Task: estimate the PBEsol+D3(BJ) result for Li2CdGeO4 (C2/m).
Answer: effective mass of electrons 0.36 mₑ